LDA predicts that the AlMnY(100) surface in No. 129 (4.2 Å thick) (remark: doubtful) has a N(E) within ~0.2 eV of E_F of 0.908 states/eV per atom.

GGA-PBE predicts that Ga2InN3 in No. 8 has a cell parameter a of 12.28 Å, a lattice parameter b of 3.329 Å, a c of 7.985 Å, a theoretical density of 6.248 g/cm^3, an avg. NN distance r_NN of 1.999 Å and a conventional unit-cell parameter β of 105.1 deg.

HSE06@PBE predicts that a neutral Se vacancy in Sb2SSeI2 in P21/m (24-atom cell) has a calculated largest E_g near the Fermi energy of 1.838 eV and a calculated gap between the highest occupied and lowest unoccupied levels of 1.838 eV.

GGA-PBEsol gives OS6SeZn8 in No. 216 a CBM effective mass of 0.15 m_e.

LDA predicts that a 2D sheet of NbS2 (niobium(IV) sulfide) in No. 166 (4-layer slab) has an E_vac − E_F of 5.59 eV.

PBEsol+D3(BJ) predicts that a neutral S-on-Te antisite (site 2 of 2) in Mg6S3SeTe2 in No. 25 (cell size N_atoms = 24) has a calculated largest E_g near the Fermi energy of 1.686 eV and a calculated gap between the highest occupied and lowest unoccupied levels of 1.686 eV.

LDA predicts that a 2D sheet of GeSb2Se4 in No. 160 (2-layer slab) has a cleavage energy of 0.48 J m⁻².

PBE+D3(BJ) gives a substitutional Sb impurity in trigonal tellurium (1 out of 27) a calculated gap between the highest occupied and lowest unoccupied levels of 0.000 eV.